Formula, Symmetry, Case, experiment, Theory, Result
In5PAs4, #160, -, -, HSE06 hybrid DFT, theoretical band gap 0.53 eV
Sr2TiSnO6, #87, at 6 GPa, -, r2SCAN meta-GGA, volume 12.2 Å³ per atom
AlGaN2, #156, -2% biaxial strain in the (11-20) plane, -, PET-MAD-S 1.6 (machine-learned potential), "energy relative to the unstrained cell 11.01 meV/atom; mean in-plane stress, positive in tension -8.141 GPa"
Ga4SbP3As2, #8, -2% biaxial strain in the (001) plane, -, DFT (PBEsol), longest distance from Ga to its first shell of neighbours 2.484 Å; strain normal to the (001) plane 1.708 %
TaNbP2, #6, -, -, PET-OMAD-S (machine-learned potential), volume 17.5 Å³ per atom
CsLiCuF4, #123, -, -, HSEsol, largest spin moment on one atom 0.818 μB
Pd6GeSi2, #174, -, -, DFT (PBEsol), volume 14.4 Å³ per atom
In4BSc3N8, #156, -, -, DFT (PBEsol), volume 13.9 Å³ per atom
YTaO4, #119, "+2.4% biaxial strain in the (001) plane, other dimensions held", unstrained YTaO4 (phase not stated): optical gap = 5.0 eV (luminescence excitation spectrum), HSE06@PBE, theoretical band gap 4.20 eV
ZrFe6Sn6, #191, -, -, DFT (PBE), energy of formation -0.07 eV per atom
NbOBrI, -, "sheet, +3% biaxial strain in its plane", -, DFT (PBE), ionization potential 5.25 eV
Ag6InSn, #25, -, -, r2SCAN meta-GGA, volume 19.2 Å³ per atom